{"compound": "Pb4Hg3S6Se", "space_group": "R3m, no. 160", "system": "cell parameters taken from Cd4Hg3S6Se", "method": "SCAN", "computed minimum direct band gap [eV]": 0.631}